Computed values

crystal, symmetry, system, theory, remark, result
surface reaction COOH_ads → CO2_ads + H_ads on single-crystal Cu(111), -, -, harmonic transition-state theory on rev-vdW-DF2, this method missed its lab check on barriers, "log10 of the forward rate coefficient in s⁻¹ at 200 °C 2.5; log10 of the forward rate coefficient in s⁻¹ at 300 °C 4.4; log10 of the forward rate coefficient in s⁻¹ at 400 °C 5.8; 300 °C reverse rate constant per site at unit coverages, log10(k/s⁻¹) -2.7"
reaction SiCl3N(CH3)2* → N(CH3)2* + SiCl3* on Si/Ti-terminated C54-TiSi2(131) (axes a < b < c), -, -, harmonic transition-state theory on RPBE//rev-vdW-DF2, "only an estimate, as no saddle converged; further bonds break past the saddle; the reactant is unbound in this method, so this means little", log10 of the forward rate coefficient in s⁻¹ at 200 °C 4.7; log10 of the forward rate coefficient in s⁻¹ at 300 °C 6.2; log10 of the forward rate coefficient in s⁻¹ at 400 °C 7.3
Ti at a Σ = 19 (116)[1-10] symmetric tilt GB in body-centred cubic Mo, -, "X_Mo substitutional at the GB, distance to GB plane 1.6 Å, one X atom per 0.61 nm²", r2SCAN, this method missed its lab check, "solute binding energy relative to a substitutional site in bulk Mo, negative if bound 0.05 eV"
"OH-terminated α-cristobalite SiO2(101), 4.9 single SiOH/nm²", -, "reaction O-SiMe3* + MoO2Cl2 → O-MoO2Cl* + SiMe3Cl (inhibitor's displacement; following O-H* + SiMe3(NMe2) → O-SiMe3* + HNMe2; the grafted Si is bonded to one O of the surface), 1.63 nm² supercell", rev-vdW-DF2//r2SCAN+rVV10, not checked against measurements, ΔE_ads before reaction (negative if bound) -0.53 eV; ΔE_rxn from the separated reactants to the separated products 0.23 eV; energy change from separated reactants to products still adsorbed on the surface -0.25 eV; desorption energy of the gaseous product 0.48 eV
amorphous indium-gallium oxide (2:1 In:Ga), -, "In atom (neighbours O at 2.09, 2.10, 2.12, 2.16 and 2.24 Å; nearest metal In at 3.16 Å; 5.02 Å from the defect) at an O vacancy holding one H (charge 0; as H on metal; the missing O was bonded to 2 In and 1 Ga; nearest metals In at 1.9 Å, In at 2.0 Å, Ga at 2.7 Å, In at 3.4 Å and In at 3.6 Å)", LAK on r2SCAN geometries, not checked against measurements; a learned potential made the glass; it may ionize in a larger cell; the isotropic part lacks core polarization; this form is never the stable one in HSE06, A_iso(¹¹⁵In) 109 MHz; smallest-magnitude principal value of the ¹¹⁵In hyperfine tensor 105 MHz; principal hyperfine parameter A_ii of ¹¹⁵In (second largest in magnitude) 106 MHz; largest-magnitude principal value of the ¹¹⁵In hyperfine tensor 116 MHz
"acetic acid adsorbed on hydroxylated hexagonal La2O3(0001), with 10.0 OH per nm²", -, "intact molecule, surface coverage 0.83 nm^-2", HSE06-D3//r2SCAN+rVV10, "not checked against measurements; one of several forms of this termination; the surface is metastable, as it has a lower form; at best metastable, as a reacted form is lower in r2SCAN+rVV10; a bond of the surface opens", "electronic adsorption energy ΔE_ads, exothermic negative -0.86 eV"
Al(N(CH3)2)2Cl on Al-terminated Al3Ta(110), -, -, detailed balance with unit sticking on RPBE//rev-vdW-DF2, the same calculation in rev-vdW-DF2 missed its lab check on binding energies, log10 k_des(200 °C) in s⁻¹ 4.2; log10 k_des(300 °C) in s⁻¹ 6.9; log10 k_des(400 °C) in s⁻¹ 8.8
a-Al2O3 (7.2 F/nm²), -, "O atom (bonded to H and C; donating an H bond to F) of intact adsorbed acetylacetone (enol), surface coverage 0.90 nm⁻²", r2SCAN on r2SCAN+rVV10 geometries, "one small patch, and a learned potential made the glass; the surface is metastable, as it has a lower form", ground-state Bader charge of O -1.23 e; q_Bader(O) with the core hole (hole charge included) -0.93 e; core-hole-induced increase in the adsorbate's Bader electron count (overestimates CT) 0.09
Si2N2O (amorphous), -, "reaction Si-N + NH3 → Si-NH2 + H-N of one molecule with one Si-N bond, attack on Si bonded to 4 N, cleaving one typical 1.75 Å bond to N that links 3 Si, at 90° and 151° to that bond", PBE0-D3(BJ) on r2SCAN+rVV10 geometries, "barely checked against measurements; a learned potential made the glass; other bonds change too; probably about 0.2 eV too low, to judge by coupled cluster on molecules; the highest of 2 saddles; includes the molecule's move from another atom, where it may react more easily; leaves out any barrier to the bond's final parting", reaction barrier measured from the molecule's most stable state beside the bond 2.55 eV
3C-carborundum, -, "migration of the O interstitial, path: the lowest for long-range travel, charge 0", r2SCAN, depends on the cell's size; not checked against measurements, "lowest principal value of the migration dipole tensor, P_saddle − ⟨P_ground⟩ with the ground state averaged over its orientations (positive when it dilates the lattice) -10.3 eV; middle eigenvalue of ΔP = P_saddle − ⟨P_ground state⟩, with ⟨ ⟩ the average over orientations (positive for lattice expansion) 4.1 eV; largest eigenvalue of ΔP_ij = P_ij(saddle) − ⟨P_ij(ground state)⟩ averaged over orientations (positive for lattice expansion) 8.9 eV"
dissociation of adsorbed CH3Cl into adsorbed CH3 and Cl on the Ni/Si-terminated NiSi(111) surface, -, -, rev-vdW-DF2, this method missed its lab check, "forward barrier E_a,fwd, referenced to the adsorbed reactant 0.48 eV; saddle-point energy with respect to the gaseous reactant 0.08 eV"
"Rb_i in CDO (SiCOH), CH3/Si = 2/3", -, Fermi level at the middle of the band gap, HSE06 on r2SCAN geometries, not checked against measurements; the glass is a bond-switching model, q of the most stable charge state 1 e
WSi2 (tungsten silicide), I4/mmm, migration of the Ta interstitial, r2SCAN, not checked against measurements; may not be converged with the cell's size, "solution energy at the highest saddle point, relative to bulk Ta 10.05 eV"
"reaction SiF3I(a) → SiF3(a) + I(a) on δ-Ni2Si(100), Ni termination, b < a < c axis convention", -, -, r2SCAN+rVV10//rev-vdW-DF2, the same calculation in rev-vdW-DF2 missed its lab check; DFT didn't follow the whole path, "forward barrier E_a,fwd, referenced to the adsorbed reactant 0.26 eV; saddle-point energy with respect to the gaseous reactant -0.70 eV"
IrAl, Pm-3m, "cleavage on the (100) plane, cut between atomic planes 1.50 Å apart, with Al outermost on one side and Ir on the other", r2SCAN, -, broken-bond density 67.1 per nm²; longitudinal elastic constant normal to the plane 393 GPa
"free-standing ZrO2 slab (parent phase: monoclinic P21/c, orientation: (011), cation layers: 8)", -, "in-plane lattice constants optimized, areas taken before relaxation, unpassivated", LDA on r2SCAN+rVV10 geometries, not checked against measurements, specific surface energy (mean of both faces) 1.7 J/m2; energy with respect to the bulk monoclinic (P21/c) phase 492.7 meV per cation; abs. face-to-face vacuum-level offset 0.00 eV